Within PW91, Ti2InN in P63/mmc (at 3 GPa) is found to have a density of states within about 0.2 eV of the Fermi energy of 0.537 states/eV per atom.